- bare Ru(0001), reaction C8H10N* + H2O → PhNMe2 + OH* at a full inhibitor layer of N,N-dimethylaniline (bound by PhNMe2 → C8H10N* + ½ H2; 1.9 per nm²), 1.57 nm² cell, gas at 10 Pa: transition-state theory on r²SCAN+rVV10 (remark: this method missed its lab check on layers' densities and losses; a higher saddle may lie on the way; the loss may only thin the layer) log10(net TOF / s⁻¹) at 150 °C, without competing reactions -10.2, log10(net TOF / s⁻¹) at 250 °C, without competing reactions -6.6, log10(net TOF / s⁻¹) at 350 °C, without competing reactions -4.3, log10(net TOF / s⁻¹) at 450 °C, without competing reactions -3.1
- (0001)-oriented wurtzite ZnO with a hydroxyl-terminated surface carrying 5.6 bridged OH groups/nm², reaction HfCl4 → HfCl3* + Cl* at a full inhibitor layer of aniline (bound by aniline + OH* → C6H6N* + H2O; 4.9 per nm²), less one molecule per cell,, 1.44 nm² cell, gas at 10 Pa: transition-state theory on optB88-vdW//r²SCAN+rVV10 (remark: not checked against measurements; a product has no bond to the surface, and might desorb; a surface atom is drawn up, over an unknown barrier; from a constrained structure, not a true saddle; other bonds change too; the polar slab has an unscreened field; the top may be a constrained point on the way into the layer; with estimated vibrations) log10(net TOF / s⁻¹) at 150 °C, without competing reactions -6.4, log10(net TOF / s⁻¹) at 250 °C, without competing reactions -5.4, log10(net TOF / s⁻¹) at 350 °C, without competing reactions -4.7
- bare Cu(100) surface, tricarbonyl(trimethylenemethane)ruthenium adsorbed on a full inhibitor layer of aniline (bound by aniline → C6H6N* + ½ H2; 3.9 per nm²), less one molecule per cell,, 1.01 nm² cell: rev-vdW-DF2//r²SCAN+rVV10 (remark: not checked against measurements) ΔE_ads for the molecularly adsorbed state (negative = stable) -0.58 eV
- methylated amorphous SiO2 (a model of SiOCH), with 2.8 Si-CH3 and 1.4 OH per nm², reaction O-H* + Ir(MeCp)(chd) → O-Ir(MeCp)(chd·H)* (Ir(MeCp)(chd) = (1,3-cyclohexadiene)(methylcyclopentadienyl)iridium) at a full inhibitor layer of (dimethylamino)trimethylsilane (bound by SiMe3(NMe2) + H* → SiC3H9* + C2H7N; 0.7 per nm²), 1.45 nm² cell, gas at 10 Pa: transition-state theory on r²SCAN+rVV10 (remark: not checked against measurements; one patch of a glass that a learned potential made; the product can fall back, so it assumes a further step that takes 1 s; the slab may have a lower form; with estimated vibrations) log10(net TOF / s⁻¹) at 150 °C, without competing reactions -18.9, log10(net TOF / s⁻¹) at 250 °C, without competing reactions -16.7, log10(net TOF / s⁻¹) at 350 °C, without competing reactions -16.5
- clean TiN(100) surface, reaction [C4H4N]* + Mo(CO)6 → [C4H4N]Mo(CO)5* + CO at a full inhibitor layer of pyrrole (bound by pyrrole → C4H4N* + ½ H2; 3.9 per nm²), 1.78 nm² cell, gas at 10 Pa: transition-state theory on r²SCAN+rVV10 (remark: not checked against measurements; an unconfirmed saddle; with estimated vibrations) Arrhenius activation energy of the reaction from the adsorbed state at 250 °C 1.32 eV, base-10 logarithm of the Arrhenius A factor for reaction from the adsorbed precursor state in s⁻¹ at 250 °C 13.1, decadic logarithm of the rate coefficient in s⁻¹ for reaction out of the adsorbed state at 250 °C 0.4, decadic logarithm of the reaction probability per incident molecule at 250 °C -12.0
- hydroxylated (-111) surface of monoclinic HfO2 with terminal and bridging OH coverages of 2.3 and 2.3 nm⁻², respectively, reaction O-H* + Hf(NMe2)4 → O-Hf(NMe2)3* + HNMe2 (Hf(NMe2)4 = tetrakis(dimethylamido)hafnium) at a full inhibitor layer of aniline (bound by aniline + OH* → C6H6N* + H2O; 4.6 per nm²), less one molecule per cell,, 1.31 nm² cell: optB88-vdW//r²SCAN+rVV10 (remark: not checked against measurements; a higher saddle may lie on the way; from a constrained structure, not a true saddle) energy of the transition state with respect to the separated reactants 2.63 eV, activation barrier from the adsorbed state 3.58 eV, E_TS(inhibited) − E_TS(uninhibited), each at its best site 5.12 eV
- Si(100)-2×1:H, with a single H on every dimer atom, reaction Si-H* + MoO2(acac)2 → Si-(MoO2(acac)2·H)* (MoO2(acac)2 = bis(acetylacetonato)dioxomolybdenum), 2.36 nm² cell: r²SCAN+rVV10 (remark: the path was followed in a higher electronic state) interatomic distance across the newly formed H–O bond in the relaxed product 0.97 Å, interatomic distance across the newly formed O–Si bond in the relaxed product 1.62 Å
- disordered RuO2 layer on Ru(0001), with 3.8 OH per nm² (a model of ruthenium's native oxide), reaction HfCpCl3 → Hf(C5H5)Cl2* + Cl* (HfCpCl3 = trichloro(cyclopentadienyl)hafnium), 1.57 nm² cell, gas at 10 Pa: transition-state theory on r²SCAN+rVV10 (remark: this method missed its lab check on sticking probabilities; a structure isn't fully relaxed; an unconfirmed saddle; includes a change of the surface's moments; one patch of a glass that a learned potential made; with estimated vibrations) base-10 logarithm of the Arrhenius A factor for reaction from the adsorbed precursor state in s⁻¹ at 250 °C 13.4, decadic logarithm of the rate coefficient in s⁻¹ for reaction out of the adsorbed state at 250 °C 8.9
- bare W(110) surface, reaction C8H20NSi* → CH2* + C7H18NSi* at a full inhibitor layer of butyl(dimethylamino)dimethylsilane (bound by SiMe2(nBu)(NMe2) → SiC8H20N* + ½ H2; 2.0 per nm²), 1.48 nm² cell: optB88-vdW//r²SCAN+rVV10 (remark: r2SCAN+rVV10 missed its lab check on layers' densities and losses; the products may lie far above their lowest places) reaction energy to the adsorbed products -0.72 eV
- amorphous MoO3 with 4.1 OH/nm² (model of the native oxide on Mo), reaction [C4H9O3P]H* + Hf(NMe2)4 → [C4H9O3P]Hf(NMe2)3* + HNMe2 (Hf(NMe2)4 = tetrakis(dimethylamido)hafnium) at a full inhibitor layer of butylphosphonic acid (bound by BuPO3H2 + OH* → PC4H10O3* + H2O; 3.4 per nm²), less one molecule per cell,, 1.46 nm² cell: optB88-vdW//r²SCAN+rVV10 (remark: not checked against measurements; its electronic state is in doubt; may be too low, as electrons probably enter the slab's coarsely sampled conduction band; one patch of a glass that a learned potential made; the reference layer relaxed to a lower form) overall reaction energy, separated reactants to separated products -2.17 eV
- a-Si2N2O with mixed termination (1.7 NH2 + 3.4 OH + 3.4 NH per nm²), reaction N-H* + Ru(PhEt)(Et-chd) → N-Ru(PhEt)(Et-chd·H)* (Ru(PhEt)(Et-chd) = (1-ethyl-1,4-cyclohexadiene)(ethylbenzene)ruthenium), 1.18 nm² cell, gas at 10 Pa: transition-state theory on r²SCAN+rVV10 (remark: this method missed its lab check on sticking probabilities; a lower path may exist; its edge-sharing tetrahedra may be unusually reactive; one patch of a glass that a learned potential made; the product can fall back, so it assumes a further step that takes 1 s; the slab has a lower form; with estimated vibrations) log10(net TOF / s⁻¹) at 150 °C, without competing reactions -20.9, log10(net TOF / s⁻¹) at 250 °C, without competing reactions -20.0, log10(net TOF / s⁻¹) at 350 °C, without competing reactions -19.4, log10(net TOF / s⁻¹) at 450 °C, without competing reactions -19.0
- wurtzite CoO(0001) with 5.7 bridging OH per nm² (a model of native cobalt oxide), reaction O-H* + Hf(NO3)4 → O-Hf(NO3)3* + HNO3, 1.40 nm² cell: optB88-vdW//r²SCAN+rVV10 (remark: r2SCAN+rVV10 missed its lab check on barriers; a lower path may exist; includes a rearrangement of the surface; the adsorbed molecule has a nearly broken bond; this method nearly closes the oxide's gap) activation barrier from the adsorbed state 1.21 eV
- bare CoSi2(111), ending in a Si-Co-Si trilayer, reaction [C6H6N]* + Ru(tmm)(CO)3 → [C6H6N]Ru(tmm)(CO)2* + CO (Ru(tmm)(CO)3 = tricarbonyl(trimethylenemethane)ruthenium) at a full inhibitor layer of aniline (bound by aniline → C6H6N* + H*; 3.6 per nm²), 1.10 nm² cell, gas at 10 Pa: transition-state theory on r²SCAN+rVV10 (remark: not checked against measurements; from a constrained structure, not a true saddle; the final products' energy is unknown; with estimated vibrations) log10(net TOF / s⁻¹) at 150 °C, without competing reactions -60.3, log10(net TOF / s⁻¹) at 250 °C, without competing reactions -49.3, log10(net TOF / s⁻¹) at 350 °C, without competing reactions -41.9
- a-Al2O3 with a surface OH coverage of 7.2 per nm², reaction O-H* + SiH2Cl2 → O-SiH2Cl* + HCl, 1.11 nm² cell, gas at 10 Pa: transition-state theory on HSE06-D3(BJ)//r²SCAN+rVV10 (remark: r2SCAN+rVV10 missed its lab check on sticking probabilities; a lower path may exist; an adduct forms first, over the path's highest saddle; one patch of a glass that a learned potential made; other bonds change too; the saddle covers only part of the step; the slab has a lower form) decadic logarithm of the reaction probability per incident molecule at 250 °C -0.9
- amorphous WO3 with 4.1 OH per nm² (a model of tungsten's native oxide), reaction O-H* + MoO2Cl2 → O-MoO2Cl* + HCl at a full inhibitor layer of trimethoxy(propyl)silane (bound by Si(nPr)(OMe)3 + H* → SiC5H13O2* + CH4O; 2.0 per nm²), less one molecule per cell,, 1.46 nm² cell, gas at 10 Pa: transition-state theory on r²SCAN+rVV10 (remark: not checked against measurements; from a constrained structure, not a true saddle; one patch of a glass that a learned potential made; the separated products may be too high; with estimated vibrations) log10(net TOF / s⁻¹) at 250 °C, without competing reactions 3.4, log10(net TOF / s⁻¹) at 400 °C, without competing reactions 2.6, log10(net TOF / s⁻¹) at 550 °C, without competing reactions 2.1
- bare Mo(110) surface, reaction C6H13S* → C6H13* + S* at a full inhibitor layer of hexanethiol (bound by HexSH → C6H13S* + ½ H2; 5.9 per nm²), 1.54 nm² cell: transition-state theory on optB88-vdW//r²SCAN+rVV10 (remark: r2SCAN+rVV10 missed its lab check on layers' densities and losses; the products may lie far above their lowest places; with estimated vibrations) log10 of the rate constant of the reverse reaction in s⁻¹ at 250 °C 8.3
- Cu2O(100) with 5.6 bridging OH per nm² (a model of copper's native oxide), carrying the product of MoCp2H2 → MoH(C5H5)2* + H*, H2 adsorbed, 1.43 nm² cell: r²SCAN+rVV10 adsorption-induced change in cell dipole moment, positive with the positive end outward -0.01 e Å, zero-point correction to the adsorption energy, ΔE_ZPE 0.04 eV, molar entropy of adsorption (harmonic) at 250 °C and 1 bar -65 J/(mol K)
- a-Si3N4 with 4.3 F/nm² and 4.3 NH/nm², reaction Ru(dmbd)(CO)3 → Ru(dmbd)(CO)2* + CO (Ru(dmbd)(CO)3 = tricarbonyl(2,3-dimethylbutadiene)ruthenium), 1.16 nm² cell, gas at 10 Pa: transition-state theory on HSE06-D3(BJ)//r²SCAN+rVV10 (remark: r2SCAN+rVV10 missed its lab check on sticking probabilities; a higher saddle may lie on the way; an unconfirmed saddle; an upper limit; its edge-sharing tetrahedra may be unusually reactive; one patch of a glass that a learned potential made; the slab has a lower form) Arrhenius activation energy of the reaction from the adsorbed state at 250 °C 1.75 eV, decadic logarithm of the rate coefficient in s⁻¹ for reaction out of the adsorbed state at 250 °C -3.5, decadic logarithm of the reaction probability per incident molecule at 250 °C -13.8